Simulation summary

We ran PBEsol on NiCdC2O6 (space group #148) (biaxial ε_∥ = +2%, (0001) plane) and found that its total magnetic moment per atom is 0.20 Bohr magnetons per atom. We ran PET-OMat-S (machine-learned potential) on Ti2MoCu (space group Fm-3m) and found that its Voigt–Reuss–Hill shear modulus is 54.62 GPa, its Young's modulus E in the Hill approximation is 145.5 GPa, its c11 is 209.9 GPa, its c12 is 111.7 GPa, its c44 is 58.66 GPa and its VRH Poisson's ratio is 0.332. We ran r2SCAN+D3(BJ) on Mo2S2SeTe (space group #8) (biaxial ε_∥ = -1%, (100) plane) and found that its lattice constant a is 13.12 Å, its cell length b is 3.260 Å, its c-axis length is 5.634 Å, its mass density is 6.436 g cm⁻³, its mean distance to the closest neighbouring atom is 2.471 Å and its d_min(S–first shell) is 2.401 Å. When Al7P2As5 (space group R3m) (on the lattice of Ga7P2As5) is calculated with TASK, the calculated minimum vertical band gap is 3.311 eV.